pyrite-type CdS$_2$(001) slab, 15.7 Å slab | DFT-PBEsol | specific surface energy 0.31 J m⁻²
Ga$_3$P$_2$As(11$\bar{2}$0) slab (space group P3m1), 5.9 Å slab | DFT-PBEsol (remark: doubtful: it includes the strain energy of another functional's geometry) | specific surface energy 0.84 J m⁻²
rock-salt InSe (space group Fm-3m), (110) surface, 6.3 Å film | PW91 (remark: doubtful: it includes the strain energy of another functional's geometry) | specific surface energy 0.28 J m⁻²
Al$_2$CS(11$\bar{2}$0) slab (space group R3m), 6.9 Å slab | PET-MAD-S 1.6 (machine-learned potential) | specific surface energy 1.30 J m⁻²
ZrTiSi$_4$(010) slab (space group Amm2), 9.0 Å slab | PET-OMAD-S (machine-learned potential) | specific surface energy 2.00 J m⁻²
ZrTiO$_4$(100) slab (space group Pmma), 3.9 Å slab | DFT-PBE (remark: doubtful: it includes the strain energy of another functional's geometry) | specific surface energy 0.61 J m⁻²
GaHg(001) slab (space group P2$_1$3), 11.4 Å slab | DFT-PBEsol (remark: doubtful: it includes the strain energy of another functional's geometry) | specific surface energy 0.25 J m⁻²
orthorhombic Ca$_2$Sn(001) slab, 14.4 Å slab | PET-OMAD-S (machine-learned potential) | specific surface energy 0.96 J m⁻²
ilmenite-type ZnTiO$_3$(10$\bar{1}$1) slab, 8.4 Å slab | DFT-r2SCAN (remark: doubtful: it includes the strain energy of another functional's geometry) | specific surface energy 1.31 J m⁻²
FeSbO$_4$(110) slab (space group I4$_1$md), 7.1 Å slab | CHGNet 0.3.0 (machine-learned potential) | specific surface energy 0.82 J m⁻²
TiNbMo$_2$(010) slab (space group Imm2), 6.6 Å slab | r2SCAN+rVV10 (remark: doubtful: it includes the strain energy of another functional's geometry) | specific surface energy 2.90 J m⁻²
Ta$_2$AsP(010) slab (space group Imm2), 6.8 Å slab | DFT-PBEsol | specific surface energy 2.75 J m⁻²
RuNiSi$_2$(110) slab (space group P4/mmm), 4.1 Å slab | RPBE (remark: doubtful: it includes the strain energy of another functional's geometry) | specific surface energy 1.00 J m⁻²
Nb (space group Im-3m), (111) surface, 5.7 Å film | PET-MAD-S 1.6 (machine-learned potential) | specific surface energy 2.66 J m⁻²; vs experimental value: Nb (Im-3m): mean surface energy = 2.1 J/m² (high temperature, near melting point)
PtNiSi(100) slab (space group I$\bar{4}$m2), 5.8 Å slab | SevenNet-0 (machine-learned potential) | specific surface energy 1.44 J m⁻²
NbW (space group Cmmm), (010) surface, 6.8 Å film | DFT-r2SCAN (remark: doubtful: it includes the strain energy of another functional's geometry) | specific surface energy 2.93 J m⁻²
CsCl-type MgRh (space group Pm-3m), (110) surface, 10.9 Å film | PW91 (remark: doubtful: it includes the strain energy of another functional's geometry) | specific surface energy 1.51 J m⁻²
ZrO$_2$(100) slab (space group P4$_2$/nmc), 9.0 Å slab | DFT-PBEsol | specific surface energy 1.52 J m⁻²; vs experimental value: ZrO2 (tetragonal, P42/nmc): mean surface energy = 0.9 J/m² (powder, nanostructure, surface enthalpy, nanocrystalline, area from XRD crystallite size, oxide melt solution calorimetry)
LaRhSi$_3$(100) slab (space group I4mm), 8.5 Å slab | DFT-r2SCAN (remark: doubtful: it includes the strain energy of another functional's geometry) | specific surface energy 1.18 J m⁻²
Hg2ZnTeS2 (space group Imm2), (100) surface, 4.3 Å film | DFT-r2SCAN | specific surface energy 0.18 J m⁻²
MgHg$_2$(100) slab (space group I4/mmm), 5.9 Å slab | MACE-MPA-0 (machine-learned potential) | specific surface energy 0.46 J m⁻²
GaAl$_2$P$_3$(010) slab (space group Imm2), 17.4 Å slab | DFT-PBEsol | specific surface energy 1.03 J m⁻²
CuPt-ordered InGaSb$_2$(11$\bar{2}$0) slab (space group R3m), 9.1 Å slab | PET-OMat-S+D3(BJ) (machine-learned potential) | specific surface energy 0.56 J m⁻²
AgCu$_2$Sn(010) slab (space group P2$_1$/m), 8.9 Å slab | DFT-PBE | specific surface energy 0.69 J m⁻²